Calculated properties

CHGNet 0.3.0+D3(BJ) (machine-learned potential) run on C10H2I2O2S2 (No. 14) finished: lowest optical-branch frequency at the BZ center (negative for an imaginary mode) = -74.28 cm⁻¹
LAK run on Sc2TiIn (No. 123), lattice parameters set to Sc2ZrIn values finished: density of electronic states g(E) within roughly 0.2 eV on either side of the Fermi level = 1.164 states/eV per atom, mean carrier speed at the Fermi energy = 2.847 10⁵ m/s
HSE06 hybrid DFT run on HfTiAsSb (P3m1), P3m1 order with 25% unlike pairs (remark: doubtful: it includes the strain energy of another functional's geometry) finished: E_f = -0.8 eV atom⁻¹
PBEsol+D3(BJ) run on AlGaSnBi2 (No. 131) finished: density of electronic states g(E) within roughly 0.4 eV on either side of the Fermi level = 0.500 states/eV per atom
HSE06+D3(BJ) run on alpha-Bi2SeO5 (Aem2) finished: theoretical band-gap energy = 4.1 eV
DFT (PBEsol) run on Ba3CaSn2O9 (No. 164) finished: density of electronic states g(E) within roughly 0.4 eV on either side of the Fermi level = 0.815 states/eV per atom
HSE06 hybrid DFT run on Al4GeO4 (No. 36) finished: theoretical band-gap energy = 3.5 eV
HISS run on C18H10O4 (P-1) (remark: doubtful) finished: hole conductivity effective mass (directional harmonic mean) = 0.835 mₑ
DFT (PBEsol) run on Cs2SnBr4I2 (No. 139) finished: E_f = -1.3 eV atom⁻¹
HSE06 hybrid DFT run on Rh4BiP3S4 (P1), P1 order with 42% unlike pairs finished: atomic volume = 16 Å3/atom
r2SCAN meta-GGA run on ordered FrNa0.5Li0.5Se (No. 115), -1.5% strain applied along the [100] axis finished: theoretical band-gap energy = 2.4 eV
DFT (PBEsol) run on Co4Ga3Pb (No. 166) finished: lowest optical-branch frequency at the BZ center (negative for an imaginary mode) = 97.24 cm⁻¹